DFT results

titanium hafnium niobium carbide TiHfNbC3 in I4mm / PET-OMAD-S (machine-learned potential) / elastic constant C44 136.8 GPa / Poisson's ratio (Hill average) 0.228 / longitudinal speed of sound in a polycrystal 7.329 km/s / transverse speed of sound in a polycrystal 4.350 km/s / elastic Debye temperature 643.1 K
AlB4Ga3N8 in P3m1 / MACE-MPA-0 (machine-learned potential) / elastic constant C44 96.64 GPa / Poisson's ratio (Hill average) 0.286 / Vickers hardness (empirical estimate) 18.91 GPa
intermetallic CaPt2In in P6_3/mmc / SevenNet-0 (machine-learned potential) / elastic constant C44 21.80 GPa / Poisson's ratio (Hill average) 0.387 / longitudinal speed of sound in a polycrystal 3.243 km/s / transverse speed of sound in a polycrystal 1.393 km/s / elastic Debye temperature 170.0 K
intermetallic TaFeRhZn in F-43m / DFT (PBEsol) / elastic constant C44 125.5 GPa / Poisson's ratio (Hill average) 0.312 / longitudinal speed of sound in a polycrystal 5.492 km/s / transverse speed of sound in a polycrystal 2.871 km/s / elastic Debye temperature 402.3 K
FeCo4Ni2 in R3m / MEAM (force field) / elastic constant C44 89.02 GPa / Poisson's ratio (Hill average) 0.319 / longitudinal speed of sound in a polycrystal 6.268 km/s / transverse speed of sound in a polycrystal 3.234 km/s / elastic Debye temperature 482.5 K
H2Ra2Te in I4/mmm / vdW-DF2 / elastic constant C44 12.71 GPa / Poisson's ratio (Hill average) 0.276 / longitudinal speed of sound in a polycrystal 2.761 km/s / transverse speed of sound in a polycrystal 1.537 km/s / elastic Debye temperature 161.1 K
cesium silver oxide Cs3AgO in P6_3/mmc / hybrid DFT (HSE06) / elastic constant C44 1.19 GPa / Poisson's ratio (Hill average) 0.282 / longitudinal speed of sound in a polycrystal 1.549 km/s / transverse speed of sound in a polycrystal 0.853 km/s / elastic Debye temperature 79.96 K
intermetallic MnCo3Ni3 in P6_3/m / MEAM (force field) / elastic constant C44 75.26 GPa / highest zone-centre vibration of the computed cell 294.4 cm⁻¹ / Poisson's ratio (Hill average) 0.310 / longitudinal speed of sound in a polycrystal 5.936 km/s / transverse speed of sound in a polycrystal 3.113 km/s / elastic Debye temperature 463.4 K
intermetallic GdCuIn in P-62m / MACE-MPA-0 (machine-learned potential) / elastic constant C44 49.51 GPa / Poisson's ratio (Hill average) 0.304 / longitudinal speed of sound in a polycrystal 3.638 km/s / transverse speed of sound in a polycrystal 1.931 km/s / elastic Debye temperature 229.4 K
lithium metathioborate in I-42d / MACE-MPA-0 (machine-learned potential) / elastic constant C44 54.14 GPa / highest zone-centre vibration of the computed cell 654.3 cm⁻¹ / Poisson's ratio (Hill average) 0.289 / longitudinal speed of sound in a polycrystal 7.593 km/s / transverse speed of sound in a polycrystal 4.134 km/s / elastic Debye temperature 558.5 K
intermetallic V7Ru in I4/mmm / PET-OMat-S (machine-learned potential) / elastic constant C44 33.34 GPa / Poisson's ratio (Hill average) 0.385 / longitudinal speed of sound in a polycrystal 6.061 km/s / transverse speed of sound in a polycrystal 2.624 km/s / elastic Debye temperature 371.7 K
tribarium tungstate in R-3 / DFT (PBEsol) / elastic constant C44 17.84 GPa / highest zone-centre vibration of the computed cell 754.1 cm⁻¹ / Poisson's ratio (Hill average) 0.381 / longitudinal speed of sound in a polycrystal 4.342 km/s / transverse speed of sound in a polycrystal 1.903 km/s / elastic Debye temperature 243.7 K
Fe2Pd3Au in P4/mmm / PET-OMat-S (machine-learned potential) / elastic constant C44 71.03 GPa / Poisson's ratio (Hill average) 0.342 / longitudinal speed of sound in a polycrystal 4.321 km/s / transverse speed of sound in a polycrystal 2.115 km/s / elastic Debye temperature 288.2 K
CHf2Sb in P6_3/mmc / PET-OMat-S (machine-learned potential) / elastic constant C44 98.26 GPa / Poisson's ratio (Hill average) 0.287 / longitudinal speed of sound in a polycrystal 4.552 km/s / transverse speed of sound in a polycrystal 2.489 km/s / elastic Debye temperature 318.4 K
intermetallic W2RuIr4Cu in P3m1 / MACE-MPA-0 (machine-learned potential) / elastic constant C44 97.60 GPa / Poisson's ratio (Hill average) 0.320 / longitudinal speed of sound in a polycrystal 5.042 km/s / transverse speed of sound in a polycrystal 2.596 km/s / elastic Debye temperature 355.0 K
RbYIn2I6 in R3 / PET-MAD-S 1.6 (machine-learned potential) / elastic constant C44 4.76 GPa / Poisson's ratio (Hill average) 0.409 / longitudinal speed of sound in a polycrystal 1.743 km/s / transverse speed of sound in a polycrystal 0.684 km/s / elastic Debye temperature 63.52 K
Rh5CoAl4 in P4/mmm / PET-OMat-S (machine-learned potential) / elastic constant C44 115.9 GPa / Poisson's ratio (Hill average) 0.291 / longitudinal speed of sound in a polycrystal 6.173 km/s / transverse speed of sound in a polycrystal 3.350 km/s / elastic Debye temperature 468.4 K
Pt2InS3 in P-3m1 / SevenNet-l3i5 (machine-learned potential) / elastic constant C44 13.97 GPa / Poisson's ratio (Hill average) 0.324
Ag5Al4 in I4/mmm / PET-OMat-S (machine-learned potential) / elastic constant C44 16.07 GPa / Poisson's ratio (Hill average) 0.406 / longitudinal speed of sound in a polycrystal 4.019 km/s / transverse speed of sound in a polycrystal 1.599 km/s / elastic Debye temperature 210.3 K
C2GaGeV4 in P-6m2 / PET-MAD-S 1.6 (machine-learned potential) / elastic constant C44 143.4 GPa / Poisson's ratio (Hill average) 0.207 / longitudinal speed of sound in a polycrystal 6.804 km/s / transverse speed of sound in a polycrystal 4.137 km/s / elastic Debye temperature 597.5 K
C3Si5 in I-42m / DFT (PBEsol) / elastic constant C44 163.2 GPa / Poisson's ratio (Hill average) 0.199 / Vickers hardness (empirical estimate) 19.35 GPa / longitudinal speed of sound in a polycrystal 10.76 km/s / transverse speed of sound in a polycrystal 6.594 km/s / elastic Debye temperature 935.6 K
rubidium selenide RbSe in P-62m / DFT (PBEsol) / elastic constant C44 9.15 GPa / Poisson's ratio (Hill average) 0.285 / longitudinal speed of sound in a polycrystal 2.623 km/s / transverse speed of sound in a polycrystal 1.437 km/s / elastic Debye temperature 142.6 K
intermetallic Mg2LaAu4Zn in R-3m / PET-OMAD-S (machine-learned potential) / elastic constant C44 15.89 GPa / Poisson's ratio (Hill average) 0.390 / longitudinal speed of sound in a polycrystal 3.111 km/s / transverse speed of sound in a polycrystal 1.321 km/s / elastic Debye temperature 164.7 K
strontium ruthenium oxide SrRu2O6 in P-31m / DFT (PBEsol) / elastic constant C44 38.16 GPa / Poisson's ratio (Hill average) 0.329 / longitudinal speed of sound in a polycrystal 5.372 km/s / transverse speed of sound in a polycrystal 2.711 km/s / elastic Debye temperature 380.2 K
ZrPtSi in P-62m / PET-MAD-S 1.6+D3(BJ) (machine-learned potential) / elastic constant C44 89.13 GPa / Poisson's ratio (Hill average) 0.298 / longitudinal speed of sound in a polycrystal 5.145 km/s / transverse speed of sound in a polycrystal 2.761 km/s / elastic Debye temperature 362.6 K
intermetallic Y3IrCu2Al3 in P-62m / SevenNet-0 (machine-learned potential) / elastic constant C44 22.50 GPa / highest zone-centre vibration of the computed cell 298.9 cm⁻¹ / Poisson's ratio (Hill average) 0.385 / longitudinal speed of sound in a polycrystal 4.313 km/s / transverse speed of sound in a polycrystal 1.865 km/s / elastic Debye temperature 233.1 K
intermetallic Fe3Co2Ni2 in R3m / MEAM (force field) / elastic constant C44 57.76 GPa / Poisson's ratio (Hill average) 0.341 / longitudinal speed of sound in a polycrystal 5.852 km/s / transverse speed of sound in a polycrystal 2.877 km/s / elastic Debye temperature 427.8 K
BaCoF6 in R-3m / DFT (PBEsol) (remark: doubtful) / elastic constant C44 17.72 GPa / Poisson's ratio (Hill average) 0.319 / longitudinal speed of sound in a polycrystal 4.269 km/s / transverse speed of sound in a polycrystal 2.199 km/s / elastic Debye temperature 309.3 K
CaCu2GeSe4 in I-42m / PET-MAD-S 1.6 (machine-learned potential) / elastic constant C44 17.15 GPa / Poisson's ratio (Hill average) 0.383 / longitudinal speed of sound in a polycrystal 3.820 km/s / transverse speed of sound in a polycrystal 1.665 km/s / elastic Debye temperature 194.2 K
chalcopyrite As2MgSn / DFT (PBEsol) / elastic constant C44 30.49 GPa / Poisson's ratio (Hill average) 0.316 / longitudinal speed of sound in a polycrystal 4.255 km/s / transverse speed of sound in a polycrystal 2.207 km/s / elastic Debye temperature 243.4 K
stannite silver zinc tin sulfide / DFT (r2SCAN) / elastic constant C44 22.81 GPa / Poisson's ratio (Hill average) 0.368 / longitudinal speed of sound in a polycrystal 4.237 km/s / transverse speed of sound in a polycrystal 1.938 km/s / elastic Debye temperature 228.9 K
Ag3As2Ca3Sb in P-62m / PET-OMat-S (machine-learned potential) / elastic constant C44 34.32 GPa / Poisson's ratio (Hill average) 0.261 / longitudinal speed of sound in a polycrystal 4.119 km/s / transverse speed of sound in a polycrystal 2.344 km/s / elastic Debye temperature 272.9 K